First-principles data

According to PBE, gallium at the silicon position (Ga<sub>Si</sub>) (site 2 of 6) in Si<sub>6</sub>C<sub>5</sub>Ge (space group #8) (5.56% Ga doping) has a density of states within about 0.4 eV of the Fermi level of 0.073 states/eV per atom. According to r2SCAN, PtPdSi (space group #38) has a density of states within about 0.4 eV of the Fermi level of 0.202 states/eV per atom. According to LDA, CoPdNi (space group P3m1) has a density of states within about 0.4 eV of the Fermi level of 1.194 states/eV per atom, a spin polarisation near the Fermi level of -65.00 % and a largest spin moment on one atom of 1.841 μB. At the r2SCAN level, tetragonal diiron arsenide (space group #129) shows a density of states within about 0.4 eV of the Fermi level of 0.577 states/eV per atom, a spin polarisation near the Fermi level of -36.73 % and a largest spin moment on one atom of 2.945 μB. Experimentally, it has an ordered moment of 2.05 μB (for Fe, 290 K, Fe II site).